DFT results

crystal & space group & system & theory & result \\
\hline
3C-SiC & F-43m & interstitial C, 3C polytype, charge +2, D2d symmetry, atom: the defect's C, with 1 C and 2 Si as neighbours & r2SCAN meta-GGA & on-site IFC along the stiffest principal axis (rest of the lattice fixed) 71.4 eV/Å²; intermediate principal value of the onsite force-constant tensor Φii (all other atoms clamped) 19.6 eV/Å²; minimum principal value of the onsite force-constant tensor Φii (all other atoms clamped) 7.84 eV/Å² \\
α-Al2O3 & R-3c & Ga on Al's site next to N on O's site, charge -1, C1 symmetry, atom: the defect's N, with 3 Al and 1 Ga as neighbours & r2SCAN meta-GGA & on-site IFC along the stiffest principal axis (rest of the lattice fixed) 39.6 eV/Å²; intermediate principal value of the onsite force-constant tensor Φii (all other atoms clamped) 31.5 eV/Å²; minimum principal value of the onsite force-constant tensor Φii (all other atoms clamped) 16.5 eV/Å² \\
2H-MoS2 & P63/mmc & Re on Mo's site next to interstitial H, 2H polytype, at the measured lattice, charge 0, Cs symmetry, atom: the defect's H, with 1 S as neighbours & r2SCAN meta-GGA & on-site IFC along the stiffest principal axis (rest of the lattice fixed) 17.2 eV/Å²; intermediate principal value of the onsite force-constant tensor Φii (all other atoms clamped) 2.55 eV/Å²; minimum principal value of the onsite force-constant tensor Φii (all other atoms clamped) 1.86 eV/Å²; harmonic ZPE(H) − ZPE(D) 66 meV \\
hafnon (HfSiO₄) & - & Y(Hf)–P(Si) center, charge -2, C1 symmetry, atom: the defect's P, with 3 O and 1 Si as neighbours & r2SCAN meta-GGA & on-site IFC along the stiffest principal axis (rest of the lattice fixed) 62.6 eV/Å²; intermediate principal value of the onsite force-constant tensor Φii (all other atoms clamped) 41.9 eV/Å²; minimum principal value of the onsite force-constant tensor Φii (all other atoms clamped) 37.6 eV/Å² \\
zinc blende GaAs & F-43m & point defect Cl(As), charge 0, C2v symmetry, atom: the defect's Cl, with 4 Ga as neighbours & r2SCAN meta-GGA & on-site IFC along the stiffest principal axis (rest of the lattice fixed) 5.46 eV/Å²; intermediate principal value of the onsite force-constant tensor Φii (all other atoms clamped) 3.90 eV/Å²; minimum principal value of the onsite force-constant tensor Φii (all other atoms clamped) 0.91 eV/Å² \\
sinoite (Si₂N₂O) & - & P(Si)–F(O) center, charge -2, C1 symmetry, atom: the defect's F, with 1 Si as neighbours & r2SCAN meta-GGA & on-site IFC along the stiffest principal axis (rest of the lattice fixed) 36.8 eV/Å²; intermediate principal value of the onsite force-constant tensor Φii (all other atoms clamped) 3.64 eV/Å²; minimum principal value of the onsite force-constant tensor Φii (all other atoms clamped) 2.87 eV/Å² \\
β-Ga₂O₃ & - & Zn(Ga)–N(O) center, charge +2, at a 4-fold site of Ga and a 3-fold site of O, C1 symmetry, atom: the defect's N, with 1 O and 1 Zn as neighbours & r2SCAN meta-GGA & on-site IFC along the stiffest principal axis (rest of the lattice fixed) 49.9 eV/Å²; intermediate principal value of the onsite force-constant tensor Φii (all other atoms clamped) 7.55 eV/Å²; minimum principal value of the onsite force-constant tensor Φii (all other atoms clamped) 3.27 eV/Å² \\
bromellite (BeO) & - & Hᵢ–V(O) center, charge -3, C1 symmetry, atom: the defect's H, with 2 Be as neighbours & r2SCAN meta-GGA & on-site IFC along the stiffest principal axis (rest of the lattice fixed) 15.2 eV/Å²; intermediate principal value of the onsite force-constant tensor Φii (all other atoms clamped) 10.5 eV/Å²; minimum principal value of the onsite force-constant tensor Φii (all other atoms clamped) 5.11 eV/Å²; harmonic ZPE(H) − ZPE(D) 87 meV \\
ferroelectric orthorhombic HfO₂ & - & C(O)–C(O) center, charge +2, at a 4-fold site of O, C1 symmetry, atom: the other of the defect's two C, with 1 C and 4 Hf as neighbours & r2SCAN meta-GGA & on-site IFC along the stiffest principal axis (rest of the lattice fixed) 77.2 eV/Å²; intermediate principal value of the onsite force-constant tensor Φii (all other atoms clamped) 16.7 eV/Å²; minimum principal value of the onsite force-constant tensor Φii (all other atoms clamped) 4.91 eV/Å² \\